Calculations on La(CN2)F (space group Cmcm) with AMSET without the carriers' screening of phonons (r2SCAN's bands fitted to HSE06's, with spin-orbit coupling) yield a share of polar phonons in the pure crystal's scattering of electrons at 900 K of 100 %, a ratio of the best axis's peak power factor with electrons at 900 K by AMSET to the worst axis's at that doping of 1.7, a peak power factor with electrons at 900 K by AMSET along the best axis of 2.9 μW/(cm K²), a conductivity with 10¹⁹ electrons per cm³ at 900 K by AMSET of 4 S/cm and a mobility with 10¹⁹ electrons per cm³ at 900 K by AMSET of 3 cm²/(V s).

Calculations on Be2PbGeAs4 (space group I-4) with AMSET without the carriers' screening of phonons (r2SCAN's bands fitted to HSE06's, with spin-orbit coupling) yield a share of polar phonons in the pure crystal's scattering of electrons at 900 K of 98 %, a ratio of the best axis's peak power factor with electrons at 900 K by AMSET to the worst axis's at that doping of 5.0, a peak power factor with electrons at 900 K by AMSET along the best axis of 42.2 μW/(cm K²), a conductivity with 10¹⁹ electrons per cm³ at 900 K by AMSET of 219 S/cm and a mobility with 10¹⁹ electrons per cm³ at 900 K by AMSET of 118 cm²/(V s).

With AMSET without the carriers' screening of phonons (r2SCAN's bands fitted to HSE06's, with spin-orbit coupling), we obtain for ordered MgSe0.2S0.8 (space group I4/mmm) a share of polar phonons in the pure crystal's scattering of electrons at 900 K of 99 %, a ratio of the best axis's peak power factor with electrons at 900 K by AMSET to the worst axis's at that doping of 1.5, a peak power factor with electrons at 900 K by AMSET along the best axis of 8.9 μW/(cm K²), a conductivity with 10¹⁹ electrons per cm³ at 900 K by AMSET of 18 S/cm and a mobility with 10¹⁹ electrons per cm³ at 900 K by AMSET of 11 cm²/(V s).

Calculations on Zn3Al2Te6 (space group C2) (temperature: 900, bands: hse06, carriers: electrons, doping: 19) with AMSET without the carriers' screening of phonons (r2SCAN's bands fitted to HSE06's, with spin-orbit coupling) yield a share of polar phonons in the pure crystal's scattering of electrons at 900 K of 84 %, a rate at which polar phonons scatter electrons in the pure crystal at 900 K of 118.3 per ps and a Seebeck coefficient with 10¹⁹ electrons per cm³ at 900 K by AMSET of -456 μV/K.

Calculations on soda niter (sodium nitrate) with AMSET without the carriers' screening of phonons (r2SCAN's bands fitted to HSE06's, with spin-orbit coupling) yield a share of polar phonons in the pure crystal's scattering of electrons at 900 K of 100 %, a ratio of the best axis's peak power factor with electrons at 900 K by AMSET to the worst axis's at that doping of 2.5, a peak power factor with electrons at 900 K by AMSET along the best axis of 1.1 μW/(cm K²), a conductivity with 10¹⁹ electrons per cm³ at 900 K by AMSET of 0.00 S/cm and a mobility with 10¹⁹ electrons per cm³ at 900 K by AMSET of 0.0 cm²/(V s).

Calculations on Tl2CdSnTe4 (space group I-42m) with AMSET without the carriers' screening of phonons (r2SCAN's bands fitted to HSE06's, with spin-orbit coupling) yield a share of polar phonons in the pure crystal's scattering of electrons at 900 K of 97 %, a ratio of the best axis's peak power factor with electrons at 900 K by AMSET to the worst axis's at that doping of 1.1, a peak power factor with electrons at 900 K by AMSET along the best axis of 14.1 μW/(cm K²), a conductivity with 10¹⁹ electrons per cm³ at 900 K by AMSET of 26 S/cm and a mobility with 10¹⁹ electrons per cm³ at 900 K by AMSET of 16 cm²/(V s).

With AMSET without the carriers' screening of phonons (r2SCAN's bands fitted to HSE06's, with spin-orbit coupling), we obtain for In6TeO12 (space group R-3) a share of polar phonons in the pure crystal's scattering of electrons at 900 K of 99 %, a ratio of the best axis's peak power factor with electrons at 900 K by AMSET to the worst axis's at that doping of 1.1, a peak power factor with electrons at 900 K by AMSET along the best axis of 2.6 μW/(cm K²), a conductivity with 10¹⁹ electrons per cm³ at 900 K by AMSET of 31 S/cm and a mobility with 10¹⁹ electrons per cm³ at 900 K by AMSET of 19 cm²/(V s).

With AMSET without the carriers' screening of phonons (r2SCAN's bands fitted to HSE06's, with spin-orbit coupling), we obtain for ordered MgSn0.5Ge0.5N2 (space group Pmn21) a share of polar phonons in the pure crystal's scattering of electrons at 900 K of 92 %, a ratio of the best axis's peak power factor with electrons at 900 K by AMSET to the worst axis's at that doping of 1.4, a peak power factor with electrons at 900 K by AMSET along the best axis of 5.4 μW/(cm K²), a conductivity with 10¹⁹ electrons per cm³ at 900 K by AMSET of 66 S/cm and a mobility with 10¹⁹ electrons per cm³ at 900 K by AMSET of 41 cm²/(V s).

Calculations on rubidium tungstate (Rb2WO4) (space group C2/m) with AMSET without the carriers' screening of phonons (r2SCAN's bands fitted to HSE06's, with spin-orbit coupling) yield a share of polar phonons in the pure crystal's scattering of electrons at 900 K of 99 %, a ratio of the best axis's peak power factor with electrons at 900 K by AMSET to the worst axis's at that doping of 3.2, a peak power factor with electrons at 900 K by AMSET along the best axis of 1.9 μW/(cm K²), a conductivity with 10¹⁹ electrons per cm³ at 900 K by AMSET of 4 S/cm and a mobility with 10¹⁹ electrons per cm³ at 900 K by AMSET of 3 cm²/(V s).

Calculations on MgZnTeSe (space group R3m) with AMSET without the carriers' screening of phonons (r2SCAN's bands fitted to HSE06's, with spin-orbit coupling) yield a share of polar phonons in the pure crystal's scattering of electrons at 900 K of 95 %, a ratio of the best axis's peak power factor with electrons at 900 K by AMSET to the worst axis's at that doping of 1.3, a peak power factor with electrons at 900 K by AMSET along the best axis of 6.7 μW/(cm K²), a conductivity with 10¹⁹ electrons per cm³ at 900 K by AMSET of 87 S/cm and a mobility with 10¹⁹ electrons per cm³ at 900 K by AMSET of 54 cm²/(V s).

With AMSET without the carriers' screening of phonons (r2SCAN's bands fitted to HSE06's, with spin-orbit coupling), we obtain for YSc2N3 (space group P-3m1) a share of polar phonons in the pure crystal's scattering of electrons at 900 K of 98 %, a ratio of the best axis's peak power factor with electrons at 900 K by AMSET to the worst axis's at that doping of 1.0, a peak power factor with electrons at 900 K by AMSET along the best axis of 23.4 μW/(cm K²), a conductivity with 10¹⁹ electrons per cm³ at 900 K by AMSET of 66 S/cm and a mobility with 10¹⁹ electrons per cm³ at 900 K by AMSET of 41 cm²/(V s).

Calculations on BiZn2VO6 (space group P-1) with AMSET without the carriers' screening of phonons (r2SCAN's bands fitted to HSE06's, with spin-orbit coupling) yield a share of polar phonons in the pure crystal's scattering of electrons at 900 K of 99 %, a ratio of the best axis's peak power factor with electrons at 900 K by AMSET to the worst axis's at that doping of 4.4, a peak power factor with electrons at 900 K by AMSET along the best axis of 2.6 μW/(cm K²), a conductivity with 10¹⁹ electrons per cm³ at 900 K by AMSET of 0.00 S/cm and a mobility with 10¹⁹ electrons per cm³ at 900 K by AMSET of 0.0 cm²/(V s).

Calculations on ordered BeSn0.5Si0.5Sb2 (space group I-4) with AMSET without the carriers' screening of phonons (r2SCAN's bands fitted to HSE06's, with spin-orbit coupling) yield a share of polar phonons in the pure crystal's scattering of electrons at 900 K of 94 %, a ratio of the best axis's peak power factor with electrons at 900 K by AMSET to the worst axis's at that doping of 3.4, a peak power factor with electrons at 900 K by AMSET along the best axis of 52.5 μW/(cm K²), a conductivity with 10¹⁹ electrons per cm³ at 900 K by AMSET of 355 S/cm and a mobility with 10¹⁹ electrons per cm³ at 900 K by AMSET of 198 cm²/(V s).

With AMSET without the carriers' screening of phonons (r2SCAN's bands fitted to HSE06's, with spin-orbit coupling), we obtain for Ac3InS6 (space group Cmc21) a share of polar phonons in the pure crystal's scattering of electrons at 900 K of 97 %, a ratio of the best axis's peak power factor with electrons at 900 K by AMSET to the worst axis's at that doping of 4.3, a peak power factor with electrons at 900 K by AMSET along the best axis of 3.8 μW/(cm K²), a conductivity with 10¹⁹ electrons per cm³ at 900 K by AMSET of 2 S/cm and a mobility with 10¹⁹ electrons per cm³ at 900 K by AMSET of 1 cm²/(V s).